First-principles data

At the RPBE on rescaled r2SCAN geometries level, a free-standing (110) nanofilm (thickness 0.91 nm) of tetragonal WSi2 (I4/mmm) (4 atomic layers) shows a Fermi-level DOS per atom of 0.508 states/(eV atom). At the rev-vdW-DF2 with HSE06 band edges level, C_O in anatase TiO2 (with the pure elements as reservoirs) (remark: an unsure finite-size correction; not checked against measurements) shows a formation energy with the Fermi level at midgap of 0.11 eV and a stable charge state q at midgap E_F of 6 e. According to ωB97X-D3(BJ), gaseous RhCl(CO) has a magnitude of the dipole moment of 4.34 D. According to r2SCAN-D4//ωB97X-D3(BJ), gaseous IrI (name: iridium monoiodide) (remark: not checked against measurements; includes a large, rough spin-orbit shift; the ion may have a lower form) has an adiabatic IP of 8.46 eV.